With r2SCAN meta-GGA, we obtain for Ca2LaCu4Si4 (space group C2/m) a density of states within about 0.4 eV of the Fermi level of 0.414 states/eV per atom.

Calculations on a neutral H interstitial defect (H_i) in Ga2MoNb2 (space group P4/mbm, tetragonal) (periodic cell with 30 atoms) with DFT-LDA yield a density of states within about 0.4 eV of the Fermi level of 0.475 states/eV per atom.

Calculations on B substituting for C (B_C) (site 2 of 3) in Sn2Ge7C3 (space group Cm, monoclinic) (1 in every 9 substituted) with DFT-LDA yield a density of states within about 0.4 eV of the Fermi level of 0.084 states/eV per atom.

Calculations on a neutral Si monovacancy (V_Si) in Os2YSi2 (space group I4/mmm, tetragonal) (periodic cell with 25 atoms) with BEEF-vdW yield a density of states within about 0.4 eV of the Fermi level of 0.614 states/eV per atom.

With r²SCAN+rVV10, we obtain for a neutral Co antisite on the Ir site (Co_Ir) in CoIr2Mo (space group Cmcm, orthorhombic) (periodic cell with 32 atoms) a density of states within about 0.4 eV of the Fermi level of 0.589 states/eV per atom, a spin polarisation near the Fermi level of 15.85 %, a net spin moment of the cell of 12.16 μB and a largest spin moment on one atom of 1.538 μB.

With AM05, we obtain for PdAl2 (space group Fm-3m) a density of states within about 0.4 eV of the Fermi level of 0.397 states/eV per atom.

Calculations on ZrB2 (space group P-3m1) with r2SCAN meta-GGA yield a density of states within about 0.4 eV of the Fermi level of 0.092 states/eV per atom.

Calculations on As substituting for C (As_C) (next to 1 Si) in SnSi4C3Ge2 (space group P3m1, trigonal) (1 in every 9 substituted) with GFN1-xTB (tight binding) yield a density of states within about 0.4 eV of the Fermi level of 0.211 states/eV per atom.

Calculations on Co substituting for Fe (Co_Fe) (next to 4 Fe and 8 Ni) in Ni2PtFe6Mn (space group P4mm, tetragonal) (doped with 16.7% cobalt) with r2SCAN meta-GGA yield a density of states within about 0.4 eV of the Fermi level of 0.785 states/eV per atom, a spin polarisation near the Fermi level of -60.93 %, a net spin moment of the cell of 21.83 μB and a largest spin moment on one atom of 3.597 μB.

With r2SCAN meta-GGA, we obtain for Mo substituting for Ti (next to 4 Ga and 8 Ti) in Ti2Ga (space group Cmcm) (1 in 24) a density of states within about 0.4 eV of the Fermi level of 0.896 states/eV per atom.

Calculations on a neutral Pd vacancy (next to 8 Pd and 4 Zr) in ZrPd6Ga (space group P4/mmm) (32-atom cell) with DFT (PBEsol) yield a density of states within about 0.4 eV of the Fermi level of 0.460 states/eV per atom.

With r2SCAN meta-GGA, we obtain for MoHf5Si4 (space group P4/m, tetragonal) a density of states within about 0.4 eV of the Fermi level of 0.430 states/eV per atom.